| compound | symmetry | method | result |
|---|---|---|---|
| La3PdSi2 | Pnma | r²SCAN | La-5d N(EF) per eV per La atom 0.58; La-4f N(EF) per eV per La atom 0.052; Pd-4d N(EF) per eV per Pd atom 0.12; Si-3p N(EF) per eV per Si atom 0.20 |
| ordered CeW0.5Mo0.5N3 | P2_1/c | r²SCAN | Ce-5d N(EF) per eV per Ce atom 0.074; Ce-4f N(EF) per eV per Ce atom 1.58; W-5d N(EF) per eV per W atom 0.52; Mo-4d N(EF) per eV per Mo atom 0.96; N-2p N(EF) per eV per N atom 0.11 |
| CaAgZn11 | C2/m | r²SCAN | Ca-3d N(EF) per eV per Ca atom 0.85; Ag-4d N(EF) per eV per Ag atom 0.054; Zn-3d N(EF) per eV per Zn atom 0.008 |
| ZrTi2Rh3 | P4/mmm | r²SCAN | Zr-4d N(EF) per eV per Zr atom 0.94; Ti-3d N(EF) per eV per Ti atom 0.73; Rh-4d N(EF) per eV per Rh atom 0.44 |